- W2MoGe3Si3 [Fmm2, orthorhombic], Zn substituting for Si (ZnSi) (next to 1 Ge, 4 Mo, 4 Si and 1 W), substitution level 1/12: PBEsol (remark: doubtful: it relaxed to a cell whose proportions differ from the given one's by over 8%) ΔE_sub 1.12 eV
- CoCuF6 [C2/m, monoclinic]: HISS (remark: doubtful: the run may have ended in a false, metastable or unconverged electronic or spin state) calculated largest gap near E_F 3.434 eV, calculated E_LUMO − E_HOMO 3.434 eV
- BaSrZnSeO6 [F-43m, cubic]: RPA@r2SCAN (remark: doubtful: the cell and its end members may not have kept one structure) ΔE_mix vs. Fm-3m Ba2ZnSeO6 and Fm-3m Sr2ZnSeO6 9.346 meV per atom
- aluminum tetraoxycarbide(110) slab [Cmc21, orthorhombic], d_slab = 9.6 Å: HSE06@PBE calculated VBM–CBM gap 0.99 eV